Computed values

HSE06 on r2SCAN geometries run on Zr-doped InGaZnO4 (R3m, 11.1% of Zn sites substituted, 1.4×10²¹ cm⁻³), gallium and zinc occupying different crystal layers, neutral dopant superlattice, r2SCAN cell parameters of the undoped host, SOC excluded (remark: not checked against measurements) finished: average energy above the valence band maximum of the Zr d level in the conduction band = 6.23 eV, energy above the valence band edge of the bottom of the conduction-band Zr d level = 6.17 eV, E_max(Zr d level in CB) − Ev = 6.37 eV, fractional occupancy f of the Zr d resonance in the conduction band = 0.0 %, Zr contribution to the Zr d-derived level in the conduction band = 65 %
r²SCAN run on In2O3 (Ia-3) with Zr on 3.12% of the In sites (9.5×10²⁰ cm⁻³), periodic array of neutral dopants, site beside 6 O, at the undoped r2SCAN lattice, site symmetry 2, no spin-orbit coupling (remark: not checked against measurements; another form is close in energy, and other methods may prefer it) finished: average energy above the valence band maximum of the Zr d level in the conduction band = 5.19 eV, energy above the valence band edge of the bottom of the conduction-band Zr d level = 4.63 eV, E_max(Zr d level in CB) − Ev = 5.63 eV, fractional occupancy f of the Zr d resonance in the conduction band = 0.0 %, Zr contribution to the Zr d-derived level in the conduction band = 45 %
LAK on r2SCAN geometries run on Zr-doped ZnO (P63mc, 2.08% of Zn sites substituted, 8.8×10²⁰ cm⁻³), neutral dopants in a periodic supercell, undoped r2SCAN lattice parameters, without SOC (remark: not checked against measurements) finished: average energy above the valence band maximum of the Zr d level in the conduction band = 4.21 eV, energy above the valence band edge of the bottom of the conduction-band Zr d level = 4.10 eV, E_max(Zr d level in CB) − Ev = 4.26 eV, fractional occupancy f of the Zr d resonance in the conduction band = 0.0 %, Zr contribution to the Zr d-derived level in the conduction band = 67 %
TASK on r2SCAN geometries run on R3m-structured InGaZnO4 with 7.7×10²⁰ Zr atoms per cubic centimeter in place of 6.25% of its Zn atoms, gallium and zinc occupying different crystal layers, neutral dopant superlattice, r2SCAN cell parameters of the undoped host, SOC excluded (remark: not checked against measurements) finished: average energy above the valence band maximum of the Zr d level in the conduction band = 5.25 eV, energy above the valence band edge of the bottom of the conduction-band Zr d level = 5.15 eV, E_max(Zr d level in CB) − Ev = 5.47 eV, fractional occupancy f of the Zr d resonance in the conduction band = 0.0 %, Zr contribution to the Zr d-derived level in the conduction band = 62 %
r²SCAN run on heavily zirconium-doped β-Ga2O3 (C2/m) with dopants occupying 4.17% of the gallium sites (1.6×10²¹ atoms/cm³), periodic neutral impurity centers of C1h symmetry, 6 O in the first coordination shell, pristine r2SCAN lattice vectors, non-SOC calculation (remark: not checked against measurements) finished: average energy above the valence band maximum of the Zr d level in the conduction band = 5.23 eV, energy above the valence band edge of the bottom of the conduction-band Zr d level = 4.80 eV, E_max(Zr d level in CB) − Ev = 5.52 eV, fractional occupancy f of the Zr d resonance in the conduction band = 0.0 %, Zr contribution to the Zr d-derived level in the conduction band = 67 %
LAK on r2SCAN geometries run on ZnO:Zr (P63mc, [Zr] = 1.2×10²¹ cm⁻³, 2.78% of Zn sites), neutral dopants in a periodic supercell, undoped r2SCAN lattice parameters, without SOC (remark: not checked against measurements) finished: average energy above the valence band maximum of the Zr d level in the conduction band = 4.24 eV, energy above the valence band edge of the bottom of the conduction-band Zr d level = 4.18 eV, E_max(Zr d level in CB) − Ev = 4.35 eV, fractional occupancy f of the Zr d resonance in the conduction band = 0.0 %, Zr contribution to the Zr d-derived level in the conduction band = 66 %